r²SCAN predicts that Ba$_2$PdO$_3$ [Immm] has a field gradient Vzz (Ba) of -5.89 ×10²¹ V/m², a field gradient's asymmetry (Ba) of 0.21, a quadrupole coupling size (Ba) of 33.6 MHz and a highest NQR line (Ba) of 16.9 MHz.
r²SCAN gives ThCu$_2$Ge$_2$ [I4/mmm] a field gradient Vzz (Th) of 6.68 ×10²¹ V/m², a field gradient's asymmetry (Th) of 0.00, a quadrupole coupling size (Th) of 502 MHz, a highest NQR line (Th) of 151 MHz, a field gradient Vzz (Cu) of -1.40 ×10²¹ V/m² and a field gradient's asymmetry (Cu) of 0.00.